Simulation summary

When the (110) surface of Co2AgAl3 (P4/mmm) (4.0 Å film) is calculated with PBEsol+SOC, the net magnetization is 0.21 μB/atom.
We ran GGA-PBEsol on a (11-20) slab of rhombohedral NiLaO3 (5.4 Å thick layer) and found that its net magnetization is 0.21 μB/atom.
We ran LDA on a (11-20) slab of GdKS2 (R-3m) (8.1 Å thick layer) and found that its net magnetization is 1.75 μB/atom.
When a (010) slab of VLaOSe2 (C2/m) (5.8 Å thick layer) is calculated with HSE06, the net magnetization is 0.33 μB/atom.
When a (001) slab of Zn3Fe4 (thickness ≈ 10 Å, indexed as {100} in the underlying cubic cell) is calculated with HSE06, the net magnetization is 1.49 μB/atom.
We ran PBEsol+SOC on a (10-11) slab of U2PN2 (P-3m1) (11.6 Å thick layer) (remark: doubtful) and found that its net magnetization is 0.33 μB/atom.
When a (100) slab of RuPrGe (P4/nmm) (4.2 Å thick layer) is calculated with BEEF-vdW, the net magnetization is 0.65 μB/atom.
When ZrMnS3 (P21/m) is calculated with HLE17, the net magnetization is 1.00 μB/atom.
When Ni5CoRh4 (C2/m) is calculated with r²SCAN+rVV10, the net magnetization is 0.99 μB/atom.
When ErSF (P4/nmm) is calculated with PBEsol+U (remark: not the ground state), the net magnetization is 0.97 μB/atom.
When a (001) slab of GdS2 (P21/c) (11.6 Å thick layer) is calculated with HSE06, the net magnetization is 2.33 μB/atom.
We ran LDA on a (001) slab of Al3Mn4 (~10 Å thick ({100} of the parent cubic lattice), outermost Al replaced by Cd) and found that its net magnetization is 0.05 μB/atom.